DFT results

Q: What does DFT-r2SCAN give for V2BC (Cmcm)?
A: The magnetic moment is 0.00 Bohr magnetons per atom.

Q: What does r2SCANh give for BiNbOF$_6$ (Aem2, orthorhombic)?
A: The magnetic moment is 0.00 Bohr magnetons per atom.

Q: What does r2SCAN+rVV10 give for Cs$_2$Te$_2$ (Pbam, orthorhombic)?
A: The magnetic moment is 0.00 Bohr magnetons per atom.

Task: estimate the r2SCAN+U result for SmVO$_4$ (P2$_1$/c, monoclinic) (remark: 4f moments left out).
Answer: magnetic moment 0.00 Bohr magnetons per atom

Task: estimate the DFT-HSE06 result for zincblende ZnS (F$\bar{4}$3m, cubic).
Answer: magnetic moment 0.00 Bohr magnetons per atom

Task: estimate the DFT-r2SCAN result for LiLu$_2$AgMg$_8$S$_{12}$ (C2, monoclinic).
Answer: magnetic moment 0.00 Bohr magnetons per atom

Q: What does DFT-HSE06 give for La3BiThO4Te (P4mm)?
A: The magnetic moment is 0.00 Bohr magnetons per atom.

Q: What does DFT-r2SCAN give for Y$_3$AlTe$_6$ (I4$_1$/amd, tetragonal)?
A: The magnetic moment is 0.00 Bohr magnetons per atom.

Q: What does DFT-r2SCAN give for Cs$_2$Zn$_3$Sn$_2$Bi$_6$ (I$\bar{4}$3m, cubic)?
A: The magnetic moment is 0.00 Bohr magnetons per atom.

Q: What does r2SCAN+rVV10 give for PbPoSe$_3$ (R3m, rhombohedral)?
A: The magnetic moment is 0.00 Bohr magnetons per atom.

Task: estimate the r2SCANh result for UWO6 (R-3).
Answer: magnetic moment 0.00 Bohr magnetons per atom

Q: What does r2SCAN+rVV10 give for HfGe$_2$N$_4$ (P$\bar{3}$m1, trigonal)?
A: The magnetic moment is 0.00 Bohr magnetons per atom.

Q: What does DFT-r2SCAN give for La4In3 (I4/mmm) (remark: the magnetic order is undecided)?
A: The magnetic moment is 0.29 Bohr magnetons per atom.

Task: estimate the r2SCAN+rVV10 result for Pb(IO$_3$)$_2$ (P2$_1$, monoclinic).
Answer: magnetic moment 0.00 Bohr magnetons per atom

Q: What does DFT-HSE06 give for NdDyBiO$_4$I (P4mm, tetragonal) (remark: 4f moments left out)?
A: The magnetic moment is 0.00 Bohr magnetons per atom.

Task: estimate the DFT-r2SCAN result for Tm3O4F (C2/c) (remark: 4f moments left out).
Answer: magnetic moment 0.00 Bohr magnetons per atom